DFT results

We ran DFT-r2SCAN on AuZr [P4/nmm, No. 129] and found that its volume is 19.9 Å³/atom.